[DFT-LDA] rock salt AgBr, neutral copper in an interstitial position, periodic cell with 32 atoms: calculated largest spacing between adjacent energy levels near the Fermi level = 0.405 eV, calculated energy separation between the highest filled and lowest empty states = 0.000 eV [experimental value: undoped AgBr (Fm-3m): band gap 2.6 eV]
[vdW-DF-C09] InGaSSe, two-dimensional structure (remark: doubtful): ionization potential (IP) = 5.79 eV